Computed values

Ni substituting for Al at the Σ5 (310)[001] symmetric tilt grain boundary in RuAl with the CsCl structure, one solute atom per 0.84 nm²
functional: RPBE
remark: not checked against measurements
segregation energy from a substitutional site in bulk RuAl (negative if bound) (most stable site): -0.62 eV